Simulation summary

With HSE06 hybrid DFT, we obtain for monoclinic Ba2LiAgP2 in C2/m a calculated energy band gap of 1.20 eV.

With rev-vdW-DF2, we obtain for HfZrMoTe6 in P3m1 a calculated energy band gap of 0.00 eV.

Calculations on tetragonal InAsO4 (indium(III) arsenate) in I4_1/amd with MS0 yield a calculated energy band gap of 2.34 eV.

Calculations on inverse Heusler Fe2CoGe with DFT-LDA yield a calculated energy band gap of 0.00 eV.